Calculated properties

[ωB97M-V/SMD//B3LYP-D4] the aqueous oxidation of the Si-P bond of SiH2(OH)-PH2 (a cluster model of phosphorus-doped silicon) by peracetic acid, 3 further explicit waters, etchant at 1 mol/L, an alternative to the lowest path found, multistep oxidation (remark: this method missed its lab check): activation free energy at 25 °C (largest rise from the reactants or any earlier minimum) = 93.9 kJ mol⁻¹
[ωB97M-V/SMD//B3LYP-D4] Si–N bond cleavage by HF together with H3O⁺ in the silicon nitride cluster model Si(NH2)2(OH)-NH2 in aqueous solution, 3 further explicit waters, etchant at 1 mol/L, its parts already together, associative path (remark: this method missed its lab check; another path, with a much lower barrier, may be taken instead; ωB97M-V's Si-N barriers are far below those from measured etch rates): activation free energy at 25 °C (largest rise from the reactants or any earlier minimum) = 47.8 kJ mol⁻¹, common logarithm of the transition-state theory (TST) rate per bond per second with 1 molar pre-associated etchant at 25 °C = 4.4
[ωB97M-V/C-PCM//B3LYP-D4] reaction in which HO2⁻ in water oxidizes the silicon–silicon bond of the Si model cluster Si(SiH3)2(OH)-SiH3, 3 further explicit waters, etchant at 1 mol/L, multistep oxidation (remark: this method missed its lab check): activation free energy at 25 °C (largest rise from the reactants or any earlier minimum) = 30.5 kJ mol⁻¹, log10 k (Eyring, per bond, k in s⁻¹, 25 °C, 1 M etchant) = 7.4
[r2SCAN-D4/SMD//B3LYP-D4] Si–O bond cleavage in Si(OSiH3)3-OH (SiO2 cluster model) by HF2⁻ and NH4⁺ in aqueous solution, 3 further explicit waters, etchant at 1 mol/L, its parts already together, associative path (remark: this method missed its lab check): activation free energy at 25 °C (largest rise from the reactants or any earlier minimum) = 47.7 kJ mol⁻¹, common logarithm of the transition-state theory (TST) rate per bond per second with 1 molar pre-associated etchant at 25 °C = 4.4
[PBE0-D3(BJ)/SMD//B3LYP-D4] oxidative attack of aqueous H2O2, accompanied by the F⁻ ion, on the Si–Ge bond of the SiGe model cluster Si(GeH3)(OH)2-GeH3, 3 further explicit waters, etchant at 1 mol/L, its parts already together, multistep oxidation (remark: this method missed its lab check; ωB97M-V's barriers for Ge and SiGe are far above those from measured etch rates): activation free energy at 25 °C (largest rise from the reactants or any earlier minimum) = 47.8 kJ mol⁻¹, common logarithm of the transition-state theory (TST) rate per bond per second with 1 molar pre-associated etchant at 25 °C = 4.4
[ωB97M-V/SMD//B3LYP-D4] reaction Si(OH)3-OGa(OH)2(H2O) + HF (aqueous Si–O cleavage, Ga silicate cluster model), 3 further explicit waters, etchant at 1 mol/L, associative path (remark: this method missed its lab check; the metal has fewer neighbors than in many solids, so may react far more easily than its film; the metal may hold too few waters; forms with a further bridge, which can be much lower, were left out): activation free energy at 25 °C (largest rise from the reactants or any earlier minimum) = 49.6 kJ mol⁻¹, log10 k (Eyring, per bond, k in s⁻¹, 25 °C, 1 M etchant) = 4.1
[ωB97M-V/SMD//B3LYP-D4] Ge–Si oxidation by HO2⁻(aq) in SiGe modeled as the Ge(SiH3)(OH)2-SiH3 cluster, 4 further explicit waters, etchant at 1 mol/L, multistep oxidation (remark: this method missed its lab check; ωB97M-V's barriers for Ge and SiGe are far above those from measured etch rates): activation free energy at 25 °C (largest rise from the reactants or any earlier minimum) = 17.3 kJ mol⁻¹, log10 k (Eyring, per bond, k in s⁻¹, 25 °C, 1 M etchant) = 9.8, log10 k_Eyring (second order, per bond, k in L mol⁻¹ s⁻¹, dilute limit, 25 °C) = 9.8
[LC-ωPBE-D3(BJ)/SMD//B3LYP-D4] aqueous Si(NH2)(OH)2-OSiH3 + HF + H3O⁺ reaction (Si–O cleavage, silicon oxynitride cluster model), 3 further explicit waters, etchant at 1 mol/L, its parts already together, an alternative to the lowest path found, associative path (remark: this method missed its lab check): activation free energy at 25 °C (largest rise from the reactants or any earlier minimum) = 61.3 kJ mol⁻¹
[LC-ωPBE-D3(BJ)/SMD//B3LYP-D4] Si–Cl bond rupture by F⁻(aq) in the post-halogen-etch silicon model cluster Si(SiH3)3–Cl, 2 further explicit waters, etchant at 1 mol/L, associative path (remark: this method missed its lab check; rough, as its top isn't a saddle): activation free energy at 25 °C (largest rise from the reactants or any earlier minimum) = 42.3 kJ mol⁻¹, log10 k (Eyring, per bond, k in s⁻¹, 25 °C, 1 M etchant) = 5.4
[ωB97M-V/C-PCM//B3LYP-D4] wet chemical oxidation of the Si-Si bond of SiH(SiH3)(OH)-SiH3 (Si cluster model) with aqueous H2O2, 3 further explicit waters, etchant at 1 mol/L, one-step oxidation (remark: this method missed its lab check; a lower path may exist): activation free energy at 25 °C (largest rise from the reactants or any earlier minimum) = 111.1 kJ mol⁻¹, log10 k (Eyring, per bond, k in s⁻¹, 25 °C, 1 M etchant) = -6.7
[ωB97M-V/C-PCM//B3LYP-D4] aqueous cleavage of the Si-O bond of Si(C3H7)(OH)2-OSiH3 (a cluster model of a low-k film or a silane's monolayer) by HF, 3 further explicit waters, etchant at 1 mol/L, associative path (remark: this method missed its lab check): activation free energy at 25 °C (largest rise from the reactants or any earlier minimum) = 74.1 kJ mol⁻¹, log10 k (Eyring, per bond, k in s⁻¹, 25 °C, 1 M etchant) = -0.2
[r2SCAN-D4/SMD//B3LYP-D4] the aqueous cleavage of the Si-N bond of Si(CH3)2(NH2)-NHSiH3 (a cluster model of SiCN) by HF2⁻, 3 further explicit waters, etchant at 1 mol/L, an alternative to the lowest path found, associative path (remark: this method missed its lab check; ωB97M-V's Si-N barriers are far below those from measured etch rates): activation free energy at 25 °C (largest rise from the reactants or any earlier minimum) = 87.4 kJ mol⁻¹